We ran RPBE on a ZrCuSi2(100) slab [No. 129] and found that its hydrogen adsorption energy calculated with the RPBE functional is -0.71 eV, its nitrogen adsorption energy calculated with the RPBE functional is -1.23 eV and its RPBE adsorption energy of H relative to that of N is 0.52 eV.

We ran RPBE on BaAuAl2Ge [No. 107] and found that its hydrogen adsorption energy calculated with the RPBE functional is -0.39 eV.

When the (121) surface of Mg4In [I4/m] is calculated with RPBE, the hydrogen adsorption energy calculated with the RPBE functional is -0.01 eV.

When a PbSnTeSe(11-20) slab [No. 160] is calculated with RPBE (remark: relaxed again to a volume 10% larger than its try's), the hydrogen adsorption energy calculated with the RPBE functional is 1.09 eV.

When a La3Cu4Sn4(011) slab [No. 71] (slab: large) is calculated with RPBE, the hydrogen adsorption energy calculated with the RPBE functional is -0.15 eV, the oxygen adsorption energy calculated with the RPBE functional is -0.95 eV and the RPBE adsorption energy of H relative to that of O is 0.80 eV.

When a Ti5FeSb2(100) slab [No. 140] is calculated with RPBE, the hydrogen adsorption energy calculated with the RPBE functional is -0.86 eV.

We ran RPBE on TiBe12 [I4/mmm] (remark: −0.67 eV and −0.56 eV on other faces) and found that its hydrogen adsorption energy calculated with the RPBE functional is -0.83 eV.

We ran RPBE on a tetragonal TmAgTe2(001) slab and found that its hydrogen adsorption energy calculated with the RPBE functional is 1.27 eV.